InTiNbN4 (Cmc21) by r2SCAN meta-GGA -> volume 11.2 Å³/atom